DFT results

| formula | symmetry | system | method | remark | E_sol relative to the pure solute element [eV] |
|---|---|---|---|---|---|
| La10Si8O3 | P6/mmm | Cu at infinite dilution | DFT-r2SCAN | it replaces Si; with a chemical potential of -1.13 eV for the replaced atom | -0.11 |